Calculated properties

formula; space group; functional; magnetic moment per atom [μB/atom]
CaLa6Mg2; C2/m; r2SCAN; 0.04
cubic Ag6 Ba4 F19; I23; r2SCAN; 0.17
monoclinic Ca2 Cr1 O6 Zr1; P21/c; r²SCAN+U; 0.20
rhombohedral Ag2 Ga1 In1 La4; R-3m; r2SCAN; 0.08
monoclinic Mn2 Se1 Te3; Pm; r²SCAN+rVV10; 1.04
monoclinic K3 Pu2 S6 Zr1; C2/m; r²SCAN+rVV10; 0.92
tetragonal Ba4 Cu2 Hg1 O10 Tl2; I4/mmm; r²SCAN+U; 0.00
orthorhombic Pd1 Ti2 Zn2; Cmmm; r2SCAN; 0.00
hexagonal In1 Se2 Ti1; P-6m2; r2SCAN; 0.14
tetragonal As1 O1 Ti1 Y1; P4/nmm; r2SCAN; 0.00
Nb2VSe6; P-1; r²SCAN+rVV10; 0.00
Cs4PuO5; I4; r²SCAN+U; 0.00
triclinic In1 O1 Y3; P1; r²SCAN+rVV10; 0.19
monoclinic Co1 Pd1 Y3; C2/m; r2SCAN; 0.00
orthorhombic Cu1 Ni2 Se4; Cmmm; r2SCAN; 0.00
rhombohedral At1 Na1 Ni2 O6; R3; r²SCAN+U; 0.00
tetragonal Ag1 Ca4 O5; I4/m; r2SCAN; 0.02
monoclinic Ac2 Mg1 Mn1 S6; P21/c; r2SCAN; 0.30
tetragonal Mn1 O10 Si4 Zn1; P4/ncc; r²SCAN+U; 0.00
tetragonal Ga1 Ge1 Mo1 O6; P42nm; r²SCAN+U; 0.00
hexagonal Rb2MnF6; -; r²SCAN+U; 0.33
hexagonal Cl12 Na5 V3; P-62m; r²SCAN+U; 0.40
orthorhombic Mn3 Ni2 P3 Rh1; Amm2; r2SCAN; 0.00
cubic Co16 Mg6 Si7; Fm-3m; r2SCAN; 0.00